Hf3TiC2N2 (No. 187) | PBEsol | density of states within about 0.2 eV of the Fermi level: 0.301 states/eV per atom | shear modulus (Hill average): 120.0 GPa | Young's modulus (Hill average): 311.1 GPa | elastic constant C11: 486.8 GPa | elastic constant C12: 158.9 GPa | elastic constant C13: 106.5 GPa
HfScCu (I4mm) | AM05+SOC | density of states within about 0.2 eV of the Fermi level: 1.350 states/eV per atom | mean Fermi velocity: 2.154 10⁵ m/s
YAu4Sn (No. 191) | TASK | density of states within about 0.2 eV of the Fermi level: 0.381 states/eV per atom
VW (Fd-3m), -0.75% biaxial strain in the (111) plane | PBEsol | density of states within about 0.2 eV of the Fermi level: 0.861 states/eV per atom | mean Fermi velocity: 5.278 10⁵ m/s | energy relative to the unstrained cell: 1.542 meV/atom | mean in-plane stress, positive in tension: -2.222 GPa
La2AlSi (No. 38) | HSE12 | density of states within about 0.2 eV of the Fermi level: 0.659 states/eV per atom | mean Fermi velocity: 3.544 10⁵ m/s
BaTeSe2 (No. 99), +2% biaxial strain in the (001) plane, other dimensions held | WC (remark: doubtful: the k-points may have missed a band edge, or a crossing of bands) | density of states within about 0.2 eV of the Fermi level: 0.102 states/eV per atom
Fe7Ga (No. 225) | HSE06 | density of states within about 0.2 eV of the Fermi level: 0.403 states/eV per atom | spin polarisation near the Fermi level: -56.81 % | largest spin moment on one atom: 3.120 μB
CuAl4Si (No. 166), on the lattice of PtAl4Si | HSE03 (remark: doubtful: the k-mesh, or the interpolation on it, may be too coarse) | density of states within about 0.2 eV of the Fermi level: 0.301 states/eV per atom
In5Cu (P-3m1) | r²SCAN | density of states within about 0.2 eV of the Fermi level: 0.416 states/eV per atom | Drude plasma energy (mean over directions): 9.424 eV | Drude plasma energy (in the basal plane): 9.427 eV | Drude plasma energy (along c): 9.419 eV | resistivity times mean free path, ρλ (mean over directions): 7.995 10⁻¹⁶ Ω m² | resistivity times mean free path, ρλ (in the basal plane): 8.073 10⁻¹⁶ Ω m²
Si2Al3 (No. 166) | HSE06 | density of states within about 0.2 eV of the Fermi level: 0.338 states/eV per atom
MgYPdAg (No. 216) | WC | density of states within about 0.2 eV of the Fermi level: 0.646 states/eV per atom | mean Fermi velocity: 5.959 10⁵ m/s
Ba2IrO6 (No. 225) | r2SCAN+rVV10 | density of states within about 0.2 eV of the Fermi level: 0.639 states/eV per atom
Mo2RhCo (No. 47) | LDA | density of states within about 0.2 eV of the Fermi level: 0.656 states/eV per atom | mean Fermi velocity: 4.661 10⁵ m/s
Ti3TaNi2 (Fmm2), on the lattice of Zr3TaNi2 | r²SCAN | density of states within about 0.2 eV of the Fermi level: 1.362 states/eV per atom | Drude plasma energy (mean over directions): 1.930 eV | resistivity times mean free path, ρλ (mean over directions): 21.08 10⁻¹⁶ Ω m²
strontium digallide (SrGa2) (No. 141) | r2SCAN+D3(BJ) | density of states within about 0.2 eV of the Fermi level: 0.547 states/eV per atom
MoCuZn2 (P4/mmm) | r2SCAN+SOC | density of states within about 0.2 eV of the Fermi level: 0.312 states/eV per atom | mean Fermi velocity: 7.543 10⁵ m/s
HfZrMo4 (No. 216) | TPSS | density of states within about 0.2 eV of the Fermi level: 0.542 states/eV per atom
WVC (No. 164) | HSE06 | density of states within about 0.2 eV of the Fermi level: 0.360 states/eV per atom
Cu2HgPbS4 (No. 121), at 2 GPa | WC | density of states within about 0.2 eV of the Fermi level: 0.240 states/eV per atom
TiCu2Al (Fm-3m), +3% uniaxial strain along [110] | AM05 | density of states within about 0.2 eV of the Fermi level: 0.435 states/eV per atom | mean Fermi velocity: 4.789 10⁵ m/s | energy relative to the unstrained cell: 6.155 meV/atom | uniaxial stress, positive in tension: 5.342 GPa
TaAg2Ga3 (No. 99) | PBEsol (remark: doubtful) | density of states within about 0.2 eV of the Fermi level: 0.436 states/eV per atom
MAX-phase niobium gallium carbide, +2.4% biaxial strain in the (11-20) plane, other dimensions held | r2SCAN+D3(BJ)-ATM | density of states within about 0.2 eV of the Fermi level: 0.438 states/eV per atom | energy relative to the unstrained cell: 22.12 meV/atom | mean in-plane stress, positive in tension: 9.713 GPa
BaAl3Si (No. 107) | MS0 | density of states within about 0.2 eV of the Fermi level: 0.271 states/eV per atom
CoNi3Al2 (No. 10) | PBEsol+SOC | density of states within about 0.2 eV of the Fermi level: 0.834 states/eV per atom | largest spin moment on one atom: 1.323 μB | largest orbital moment on one atom, in size: 0.072 μB